According to r2SCAN meta-GGA, an In atom (bonded to 5 O and 1 H; to 6 O without the defect; 1.93 Å from the defect) at interstitial H (charge -1; as H on metal; nearest metals In at 1.8 Å, In at 1.9 Å, Zn at 2.8 Å, Ga at 2.9 Å and Zn at 3.2 Å) in amorphous In-Ga-Zn-O (In:Ga:Zn = 5:1:3) (remark: not checked against measurements; a learned potential made the glass; usually not the lowest form at this charge; without the cell's charged background, about 0.2 eV higher per unit of positive charge; with the core hole its sign may differ) has an initial-state chemical shift of the In 1s binding energy from its mean in the defect-free film of -0.20 eV and an initial-state indium 1s core-electron binding energy minus that of the same atom without the defect of 0.27 eV. According to rev-vdW-DF2, the band of the bend of NH bonded to two Si (3 modes per cell) at the reacting site before the step N-H* + HfCl4 → N-HfCl3* + HCl on (0001) face of beta-Si3N4 carrying 6.0 NH2 sites and 6.0 NH sites per nm² (in-plane cell area of 1.5 nm²) (remark: not checked against measurements) has an IR intensity per cell with the field normal to the surface of 32 km/mol. At the DD-PBE0 on HSE06 geometries level, the (N_O + Si_Al) complex in α-aluminium oxide (R-3c) (charge -1, spin 1/2, about C1 symmetry, nucleus: Al with 6 O at 1.84 to 1.97 Å, 3.34 Å from the atom with the most spin) (remark: this charge is never the stable one) shows a ²⁷Al CQ of 2.32 MHz and a N↑ − N↓ in the atom's Voronoi cell of 0.006 electrons. At the harmonic transition-state theory on optB88-vdW//rev-vdW-DF2 level, the reaction chd* → cyclo[CH2CHCHCHCHCH]* + H* on Rh(111) precovered with 9.9 F per nm² (1.01 nm² cell, chd: 1,3-cyclohexadiene) (remark: the same calculation in rev-vdW-DF2 missed its lab check on clean surfaces' barriers; may be too fast, as any rise to the separated fragments isn't counted) shows a log10 of the forward rate coefficient in s⁻¹ at 200 °C of 12.5, a log10 of the forward rate coefficient in s⁻¹ at 300 °C of 12.6 and a log10 of the forward rate coefficient in s⁻¹ at 400 °C of 12.7. At the r²SCAN+rVV10 level, the band of the C-O stretch of CO bonded to Co and Ir (one mode per cell) at the reacting site after the step CoCp(CO)2 → Co(C5H5)(CO)* + CO* on bare Ir(111) (1.0 nm² cell) (remark: the product may have lower forms) shows an average length of the stretching bonds of 1.177 angstrom and a k∥ (Cartesian, interatomic, along the bond) of 79.7 eV/Å². At the rev-vdW-DF2//r²SCAN+rVV10 level, Si(100)-(2×1) with one F on each dimer atom and adsorbed MoCl5 (molecular adsorption, coverage 0.85 nm⁻²) (remark: not checked against measurements; at best metastable, as a reacted form is lower in r2SCAN+rVV10) shows an adsorption energy, negative when adsorption is favourable of -0.53 eV. At the HSEsol level, the (Al_Si + P_Si) complex in zircon (ZrSiO4) (energetically preferred configuration in each charge state) (remark: the pair may not be bound; not checked against measurements) shows a charge-state -2 relaxation volume, Fermi level pinned to the valence band edge of 10.4 Å3, a ΔV_rel (q = -2, EF = EC) of 2.3 Å3, a strain derivative of the defect formation energy, dE_f/dε, for biaxial tension in the (001) plane, q = -2, EF at the VBM of -67 meV/%, a strain derivative of the defect formation energy for uniaxial stress along [100] (tensile strain positive), charge state -2, EF at the VBM, minimum over defect orientations of -41 meV/% and a max ∂E_form/∂ε for [100] uniaxial stress, tension positive, maximum taken over orientations, charge state q = -2, εF = VBM of -22 meV/%. At the HSE06-D3(BJ)//r²SCAN+rVV10 level, the reaction O-Zr(NEtMe)3* + H → O-Zr(NEtMe)2(NMeCHMe)* + H2 (hydrogen abstraction by a radical; following O-H* + Zr(NEtMe)4 → O-Zr(NEtMe)3* + HNEtMe; the grafted Zr is bonded to one O and one OH of the surface) on (101)-oriented alpha-cristobalite SiO2 with a silanol number of 4.9 OH/nm2 (all single silanols) (in-plane supercell area of 1.63 nm²) (remark: not checked against measurements) shows a ΔE_rxn (separated reactants → separated products) of -0.63 eV, an energy of the adsorbed products relative to the separated reactants, prior to desorption of -0.68 eV and a ΔE_des (gaseous product) of 0.05 eV. At the r2SCAN meta-GGA level, a Ga atom (with a share of the trapped electrons; neighbours O at 1.86, 1.89 and 1.90 Å; nearest metal In at 2.62 Å; 4.11 Å from the defect) at interstitial H (charge -1; as a hydroxyl; nearest metals Ga at 2.3 Å, Ga at 2.7 Å, Ga at 2.7 Å, Ga at 2.7 Å and In at 2.8 Å) in a-InGaO (In:Ga = 1:5) (remark: such values missed their lab check; a learned potential made the glass; metals trap two of the electrons, and in HSE06 such forms are almost never as stable as charge +1; includes a lasting rearrangement of the glass) shows a ⁷¹Ga NMR quadrupolar coupling parameter C_Q of 13.2 MHz and an asymmetry parameter η of the electric field gradient tensor of 0.82. At the HSE06 ΔSCF on r²SCAN geometries level, the metal atom (of those within 4 Å) whose 1s level changes most at an O vacancy (charge +2) in amorphous In-Ga-Zn-O (In:Ga:Zn = 2:1:1) (remark: not checked against measurements; a learned potential made the glass; some sites aren't minima in HSE06; most sites include a lasting rearrangement of the glass) shows a 1σ spread of the Zn 2p core-level binding-energy shift over 12 sites where that atom is Zn of 0.30 eV. At the PBEsol (partly with r²SCAN force constants) + T-matrix and Boltzmann transport level, Ru_Si in 4H-carborundum (4H, Si(h) site, q = +1, S = 1/2, n_def = 1×10²⁰ cm⁻³, no phonon-carrier scattering) (remark: the same calculation in r2SCAN missed its lab check on dopants that give free carriers; the defect's scattering is probably a little low; leaves out scattering by the defect's spin or reorientation; rough, as its electronic state depends on the k-points; the force constants are rough; sensitive to a small gap between the defect's levels) shows an avg. phonon-defect scattering rate (ΔIFC only, f = 2 THz) of 0.12 ns⁻¹, an avg. phonon-defect scattering rate (ΔIFC only, f = 3 THz) of 0.61 ns⁻¹, an avg. phonon-defect scattering rate (ΔIFC only, f = 4 THz) of 2.1 ns⁻¹, an avg. phonon-defect scattering rate (ΔIFC only, f = 6 THz) of 37 ns⁻¹, an avg. phonon-defect scattering rate (ΔIFC only, f = 8 THz) of 92 ns⁻¹ and an avg. phonon-defect scattering rate (ΔIFC only, f = 12 THz) of 67 ns⁻¹. At the HSE06 hybrid DFT level, In on Ga's site next to Mg on Ga's site in β-Ga2O3 (C2/m) (charge +1, spin 1, on the Ga site with 6 O at a mean 2.00 Å and the Ga site with 6 O at a mean 2.00 Å, about C1 symmetry, nucleus: O with 2 Ga at 1.91 to 2.10 Å and 1 Mg at 2.12 Å, 3.17 Å from the atom with the most spin) shows a ¹⁷O isotropic hyperfine coupling constant of -26.4 MHz, a ¹⁷O dipolar hyperfine coupling T (A∥ = a_iso + 2T) of -64.6 MHz, a ¹⁷O CQ of -14.0 MHz, a ηQ of 0.43, a N↑ − N↓ in the atom's Voronoi cell of 0.874 electrons and a net s-electron spin within the atom's projector augmented-wave sphere of 0.013 electrons. At the DFT (PBEsol) level, the band of the symmetric Mo-O stretch of OH bonded to three Mo (one mode per cell) at the reacting site before the step OH* → O* + H* (earlier: OH is adsorbed alone) on bare molybdenum (110) substrate (in-plane cell area of 1.1 nm²) (remark: not checked against measurements) shows an IR intensity per cell with the field normal to the surface of 0.3 km/mol. At the HSE06 on r²SCAN geometries level, a Ga atom (bonded to 4 O; to 5 O without the defect; 2.97 Å from the defect) at interstitial H (charge -1; as a hydroxyl; nearest metals Ga at 2.3 Å, Zn at 2.6 Å, In at 2.7 Å, Ga at 2.7 Å and Ga at 3.0 Å) in amorphous In-Ga-Zn-O (In:Ga:Zn = 3:2:1) (remark: such values missed their lab check; a learned potential made the glass; it may ionize in a larger cell; metals trap two of the electrons, and in HSE06 such forms are almost never as stable as charge +1) shows a ⁷¹Ga NMR quadrupolar coupling parameter C_Q of 21.0 MHz. At the r2SCAN meta-GGA level, a Ga atom (bonded to 4 O; 2.40 Å from the defect) at interstitial H (charge -1; as a hydroxyl; nearest metals Zn at 2.4 Å, Ga at 2.4 Å, Zn at 2.5 Å, Zn at 2.6 Å and Ga at 2.6 Å) in amorphous In-Ga-Zn-O (In:Ga:Zn = 1:3:6) (remark: not checked against measurements; a learned potential made the glass; metals trap two of the electrons, and in HSE06 such forms are almost never as stable as charge +1; includes a lasting rearrangement of the glass; without the cell's charged background, about 0.2 eV higher per unit of positive charge; with the core hole its sign may differ) shows an initial-state chemical shift of the Ga 1s binding energy from its mean in the defect-free film of -0.14 eV and an initial-state gallium 1s core-electron binding energy minus that of the same atom without the defect of 0.05 eV. According to r²SCAN+rVV10, the reaction O-H* + GaCl3 → O-GaCl2* + HCl (first ligand exchange) on hydroxylated monoclinic HfO2(-111), with 2.3 terminal OH and 2.3 bridging OH per nm² (1.31 nm² cell) has a ZPE correction to the activation energy relative to the adsorbed state of -0.05 eV, a ZPE contribution to the barrier height measured from the separated reactants of 0.00 eV, a ZPE(adsorbed pre-reaction complex) − ZPE(separated reactants) of 0.05 eV and a zero-point vibrational energy (ZPVE) correction to the energy of reaction, from separated reactants to separated products of -0.09 eV.